Simulation summary

| Formula | Symmetry | Case | measured | Theory | Remark | Theoretical electronic band gap [eV] |
|---|---|---|---|---|---|---|
| Ba₂Zn(101) surface | I4/mcm | film thickness 8.2 Å | - | optPBE-vdW | - | 0.0 |
| CsBr3 | R-3m | (11-20) surface, 16.0 Å film | - | HISS+SOC | - | 3.5 |
| Ti3Cu2Al4 | C2/m | (010) surface, 6.4 Å film | - | HSE06 | - | 0.0 |
| MnGeSe₄ | P2/m | isolated sheet, number of layers: 1 | - | HSE06 | - | 0.0 |
| Pt₈Ni | I4/mmm | - | - | HSE06 | - | 0.0 |
| LiNi₂Si(110) surface | Fm3̄m | film thickness 9.7 Å | - | HISS | - | 0.0 |
| Ag₅Te₂Se | C2/c | - | - | HSE06 | - | 0.0 |
| TiNb₅Ni₉ | Cm | - | - | HSE12 | - | 0.0 |
| TaFeGe | P63mc | (11-20) surface, 8.1 Å film | - | HSE06 | - | 0.0 |
| Cu₂CdSiS₂Te₂ | Fmm2 | - | - | HSE06 | - | 1.2 |
| ordered PbSi₂.₅Ge₁.₅O₉ | Pm | - | - | r²SCAN | - | 3.6 |
| Sc4TiN5 | I4/mmm | (110) surface, 4.4 Å film | - | r²SCAN | - | 0.0 |
| CuCd2InS4 | I-42m | (100) surface, 11.3 Å film | - | HSE06 | - | 1.9 |
| MgCu₂Zn₄ | R3̄m | - | - | HISS | - | 0.0 |
| Pd5NiGeSi2 | Amm2 | (010) surface, 11.3 Å film | - | HSE06 | - | 0.0 |
| ScCo(110) surface | Pm3̄m | film thickness 6.5 Å | bulk ScCo (CsCl type, Pm-3m): band gap = 0 eV (a metal, no gap) | r²SCAN | - | 0.0 |
| Hf₂Al(100) surface | I4/mcm | film thickness 13.5 Å | - | HSE06 | - | 0.0 |
| ordered In₀.₆Ga₀.₄Sb | I4̄m2 | - | - | HSE06 | - | 0.3 |
| RbNa4I5 | C2/m | - | - | HSE06 | - | 4.6 |
| ZrTiSi | - | (001) slab, ~7 Å thick, indexed on the ordered crystal's axes, outermost Zr replaced by Hf | - | MS-PBEl | - | 0.0 |
| Tb₂O₂Te(101) surface | I4/mmm | film thickness 3.7 Å | - | HSE06 | - | 2.3 |
| BaZnGe₃ | I4mm | - | - | BLYP | - | 0.0 |
| MgZr₃Pt₂PdAl₂(010) surface | Amm2 | film thickness 6.2 Å | - | r²SCAN | - | 0.0 |
| PuOI | P4/nmm | - | - | LDA | doubtful | 0.0 |